When the ligand transfer F* + Hacac → acac* + HF, which hands acac to a top Si atom (originally bonded to 3 O and 1 F) on low-cristobalite SiO<sub>2</sub>(101) with 4.9 F per nm² (A = 1.63 nm² per surface cell) is calculated with ωB97M-V//r2SCAN+rVV10 with a CCSD(T) cluster correction (remark: r2SCAN+rVV10 missed its lab check on barriers), the activation energy E<sub>a</sub>, referenced to the adsorbed state is 1.38 eV, the relative energy of the transition state, with the separated reactants as zero is 0.81 eV and the reverse activation barrier relative to the adsorbed products is 0.55 eV. When the etch step (*Si)(*SiH)SiF2 + H2O(g) → (*Si)SiF2(OH) + *SiH2 (H2O breaking the Si-Si chain bond; once the site has reacted with 1 HF) on Si(110) with every top Si atom bearing a single H (A = 1.25 nm² per surface cell) is calculated with ωB97M-V//r2SCAN+rVV10 with a CCSD(T) cluster correction (remark: r2SCAN+rVV10 missed its lab check on barriers), the activation energy E<sub>a</sub>, referenced to the adsorbed state is 1.55 eV, the relative energy of the transition state, with the separated reactants as zero is 1.35 eV and the transition-state energy relative to the final state, E<sub>TS</sub> − E<sub>FS</sub> is 1.47 eV.